Calculated properties

When an O atom (bonded to 2 In and 2 Ga; 3.89 Å from the defect) at interstitial H (charge -1; as a hydroxyl; nearest metals In at 2.6 Å, In at 2.7 Å, Ga at 2.9 Å, Ga at 3.0 Å and Ga at 3.2 Å) in amorphous oxide of In and Ga in the atomic ratio 1:2 is calculated with LAK on r2SCAN geometries (remark: such values missed their lab check; a learned potential made the glass; metals trap two of the electrons, and in HSE06 such forms are almost never as stable as charge +1; includes a lasting rearrangement of the glass), the oxygen-17 quadrupolar coupling C_Q is -2.69 MHz.

We ran ωB97M-V//ωB97X-D3(BJ) on the gas-phase dissociation Nb(NtBu)F2⁻ → NbF2 + NtBu⁻ (remark: not checked against measurements) and found that its reaction energy for dissociation at 0 K is 6.09 eV.

We ran rev-vdW-DF2 on an ordered monolayer of the carboxylic acid C12H24O3 (R-COOH → RCOO* + ½ H2, R = 11-hydroxyundecyl) on (110) face of bare tungsten (molecular coverage 4.72 nm⁻², 1 per periodic cell) (remark: this kind of calculation missed its lab check; such changes were mostly too negative) and found that its WF shift vs. uncoated substrate is -1.80 eV.

We ran PBEsol on r2SCAN+rVV10 geometries on Ti in place of Hf at the 180° domain wall on (010) in polar orthorhombic (Pca21) HfO2 (with the tetragonal pattern reversed and the polar layers in register, which is locally Pbca, charge 0, defect at (0, 0, 0) of the non-polar parent's cell, one defect per 53 Å² of wall, wall moving with oxygen crossing the cation plane) (remark: not checked against measurements) and found that its migration barrier for the domain-wall step through the defect, easier direction is 0.694 eV, its Ea for the wall step through the defect, harder direction is 0.713 eV, its highest overall energy barrier for domain-wall motion past the defect in the easier direction is 0.850 eV, its overall energy barrier for the domain wall to pass the defect, harder direction is 0.850 eV and its pristine-wall migration barrier for the same area of wall is 0.806 eV.

We ran r2SCAN+rVV10 on the band of the Al-N stretch of NH bonded to Al and Hf (mixed with the motion of the slab's own bonds; one mode per cell) at the reacting site after the step N-H* + Hf(NEtMe)4 → N-Hf(NEtMe)3* + HNEtMe on AlN(10-10), with one NH2 on each top Al and one H on each top N (0.9 nm² cell) (remark: not checked against measurements; noisy force constants; the product may have lower forms) and found that its surface-normal component of the infrared intensity per cell is 53 km/mol.

We ran transition-state theory on RPBE//r2SCAN+rVV10 on the etch step (*O)SiF3 + HF(g) → *OH + SiF4(g) (HF breaking the last Si-O back bond; once the site has reacted with 2 HF) on amorphous SiO2 with 4.1 OH per nm² (at a site where one Si atom starts bonded to F at 1.56, F at 1.57, F at 1.57, O at 1.60 Å, 1.45 nm² cell) (remark: r2SCAN+rVV10 missed its lab check on barriers; a lower path may exist; one patch of a glass that a learned potential made; one site of one small amorphous model; the surface is metastable, as it has a lower form) and found that its log10 of the reaction rate per free site (s⁻¹) from the gas at 1 Torr and 25 °C is -16.1, its log10 of the reaction rate per free site (s⁻¹) from the gas at 1 Torr and 250 °C is -8.3, its log10 of the reaction rate per free site (s⁻¹) from the gas at 1 Torr and 600 °C is -4.0, its common logarithm of the elementary-step rate constant in s⁻¹ at 25 °C, referenced to the adsorbed state is -9.6 and its common logarithm of the elementary-step rate constant in s⁻¹ at 250 °C, referenced to the adsorbed state is -0.2.

We ran r2SCAN ΔSCF on r2SCAN+rVV10 geometries on a surface N atom (bonded to 2 Si, and to Si of the adsorbate; 1.4 Å below the adsorbate-free surface's top heavy atom) beside the adsorbed product of the step N-H* + N-SiH3* → (N)2SiH2* + H2 (earlier: SiH3(NiPr2) binds at N-H and loses NiPr2 as HNiPr2) on (0001) surface of β-Si3N4 with NH2 and NH coverages of 6.0 and 6.0 nm⁻² (surface coverage 0.67 nm⁻²) (remark: its lab check passed, but had no case like this; the product may have lower forms) and found that its N 1s core-level binding energy (CLBE, from the surface's pre-adsorption vacuum level, aligned to one measured peak) is 400.81 eV, its N 1s binding energy shift relative to the substrate peak is 0.39 eV, its N 1s initial-state shift vs. the substrate line is 0.26 eV and its N 1s core-level shift from the substrate line (final-state part only) is 0.13 eV.

When the EI fragmentation Ni(CO)2(PH3) + e⁻ → [CO]⁺ + Ni(CO)(PH3) + 2e⁻ (gas phase) is calculated with CCSD(T)//ωB97X-D3(BJ) (remark: not checked against measurements; some of this molecule's thresholds have a large triples correction), the thermochemical threshold Eth(0 K) is 15.51 eV.

We ran PBE0-D3(BJ)//ωB97X-D3(BJ) on dissociative electron attachment to gas-phase Sb(OH) giving Sb⁻ + OH (remark: not checked against measurements) and found that its thermochemical threshold Eth(0 K) is 1.94 eV.

When germanium-doped ZrO2 in the polar Pca2_1 phase, Ge on 6.25% of cation sites (cell relaxed to zero stress, single Zr30Ge2O64 SQS, lowest-energy polarization inversion path found with no imposed uniformity, 32 f.u.) is calculated with GGA-PBEsol (remark: not checked against measurements; the path passes a structure below both polar states), the barrier height for polarization switching is 7.7 meV per formula unit.

When an O atom (bonded to 3 Ga; 2.38 Å from the defect) at interstitial H (charge -1; as a hydroxyl; nearest metals Ga at 2.4 Å, Ga at 2.4 Å, Ga at 2.8 Å, Ga at 3.0 Å and Ga at 3.3 Å) in amorphous Ga2O3 is calculated with HSE06 on r2SCAN geometries (remark: such values missed their lab check; a learned potential made the glass; metals trap two of the electrons, and in HSE06 such forms are almost never as stable as charge +1; includes a lasting rearrangement of the glass), the oxygen-17 quadrupolar coupling C_Q is 5.69 MHz.

When the vacancy–vacancy complex (V_Al–V_O) in theta-Al2O3 (space group C2/m, #12) (charge +1, spin 1, on the Al site with 4 O at a mean 1.77 Å and the O site with 3 Al at a mean 1.83 Å, about C1 symmetry, nucleus: O with 4 Al at 1.80 to 2.03 Å, 2.63 Å from the atom with the most spin) is calculated with HSE, the a_iso(¹⁷O) is -3.36 MHz, the electron–nuclear dipolar coupling constant T for ¹⁷O (A∥ = A_iso + 2T) is -2.74 MHz, the CQ(¹⁷O) is -0.94 MHz, the electric field gradient asymmetry parameter is 0.64, the spin density integrated over the atom's Voronoi cell is 0.028 electrons and the integrated s spin density inside the atomic PAW sphere is 0.001 electrons.

We ran HSE06 ΔSCF on r2SCAN geometries on the N–O complex (N_Ge–O_i) in diamond-cubic Ge (at the measured lattice, charge +1, atom: Ge with 1 O at 1.76 Å, 1 N at 2.04 Å and 2 Ge at 2.51 Å, 1.8 Å from the defect) (remark: such values missed their lab check; one k-point can split like atoms by about 0.3 eV; it made Ge-O's shifts about four times too small) and found that its Ge 2p core-level shift (CLS) referenced to the ideal bulk crystal is 1.13 eV.

When the N_O defect in melt-quenched amorphous InGaZnO4 (quench rate: 270 K/ps) (where the host O had bonds of 1.88, 2.08, 2.28 and 2.36 Å to Ga, In, Zn and In, respectively) is calculated with HSE06 (relaxed in HSE06) (remark: a learned potential made the glass; not checked against measurements, and a related check on crystals missed; one site in one model; includes a lasting rearrangement of the glass), the effective correlation energy U_eff is 0.06 eV.

When an In atom (bonded to 5 O; 2.45 Å from the defect) at interstitial H (charge +1; as a hydroxyl; nearest metals In at 2.5 Å, In at 2.6 Å, In at 2.8 Å, In at 2.9 Å and In at 2.9 Å) in amorphous oxide of In and Ga in the atomic ratio 3:1 is calculated with LAK on r2SCAN geometries (remark: such values missed their lab check, which had only other elements; a learned potential made the glass), the quadrupole coupling constant C_Q of ¹¹⁵In is -263 MHz.

We ran a collision-limit estimate on CCSD(T)//PBE0-D3(BJ) on the gas-phase reaction RhCl(CO)2 → Rh(CO)2 + Cl (remark: not checked against measurements) and found that its upper limit of log10 k∞ (k∞ in s⁻¹) at 200 °C is -23.1, its upper limit of log10 k∞ (k∞ in s⁻¹) at 300 °C is -16.1 and its upper limit of log10 k∞ (k∞ in s⁻¹) at 400 °C is -11.2.